{"formula": "La0.5Bi1.5Sn2O7", "sg": "Fd-3m", "case": "random alloy", "xc": "r2SCAN", "remark": "The cell didn't keep the structure that is given, since the atoms of one kind of site moved 0.29 Å together, so its values are those of a distorted form", "volume [Å³ per atom]": 14.0}